bare p(2×2) buckled-dimer (100) surface of silicon modified by adding 13.5 chlorine atoms per square nanometer, recoil ejection of Cl from the surface, Cl recoil perpendicular to and away from the surface, outermost site, 1 Cl–Si surface bond, cell area 1.18 nm², 0 K by DFT (r2SCAN) (remark: Bader's method divides the host's own bonds unreliably) -> mean partial charge from Bader analysis on the silicon attached to it before momentum transfer 2.17 e